{"formula": "reaction Rh(C2H4)2(acac)(g) + 3 Zn(C2H5)2(g) → Rh(s) + 3 Zn(g) + 19/2 C2H4(g) + 2 CO(g) + 7/2 H2(g)", "case": "acac: acetylacetonate", "xc": "RPBE//rev-vdW-DF2", "remark": "this method missed its lab check, putting depositions too far uphill", "reaction energy (electronic) [eV]": 8.08, "Δ_rG at 200 °C, p_i = 1 bar for every gas [eV]": -2.27, "Δ_rG at 300 °C, p_i = 1 bar for every gas [eV]": -4.15, "Δ_rG at 400 °C, p_i = 1 bar for every gas [eV]": -6.02}